Simulation summary

1. aluminum nitride [#186], ordered alloy with B substituting for 1 of 4 Al atoms, wurtzite, charge-neutral Al3BN4 supercell, space group P3m1, B occupying entire (0001) planes, uniaxial tension along [0001], other stress components relaxed: RPBE true tensile stress (at 1% tensile strain) 4.25 GPa, true tensile stress (at 2.5% tensile strain) 10.6 GPa, true tensile stress (at 5% tensile strain) 20.8 GPa, true tensile stress (at 7.5% tensile strain) 29.9 GPa, true tensile stress (at 10% tensile strain) 37.3 GPa, true tensile stress (at 12.5% tensile strain) 42.4 GPa
2. gallium nitride [#186], WZ, [2-1-10] tension, other σij = 0: DFT (PBEsol) true tensile stress (at 15% tensile strain) 30.6 GPa, true tensile stress (at 17.5% tensile strain) 33.2 GPa, true tensile stress (at 20% tensile strain) 35.1 GPa, true tensile stress (at 22.5% tensile strain) 36.4 GPa, true tensile stress (at 25% tensile strain) 36.6 GPa, true tensile stress (at 25.7% tensile strain) 36.5 GPa
3. silica [#152], α-quartz phase, tensile loading in the [10-11] direction, remaining stresses relaxed to zero: DFT (r2SCAN) (remark: the indices depend on the axes' setting, which may be turned 180° about c from the usual one) true tensile stress (at 12.5% tensile strain) 15.6 GPa, true tensile stress (at 15% tensile strain) 21.1 GPa, true tensile stress (at 17.5% tensile strain) 26.6 GPa, true tensile stress (at 20% tensile strain) 32.0 GPa, true tensile stress (at 22.5% tensile strain) 37.2 GPa, true tensile stress (at 25% tensile strain) 41.9 GPa
4. titanium nitride [#225], uniaxial tension along [111] superimposed on a constant hydrostatic tensile stress of 2 GPa, other stress components relaxed, stress and strain relative to the hydrostatic state: DFT (r2SCAN) true tensile stress (at 1% tensile strain) 4.50 GPa, true tensile stress (at 2.5% tensile strain) 11.1 GPa, true tensile stress (at 5% tensile strain) 21.8 GPa, true tensile stress (at 7.5% tensile strain) 32.1 GPa, true tensile stress (at 10% tensile strain) 41.9 GPa, true tensile stress (at 12.5% tensile strain) 51.2 GPa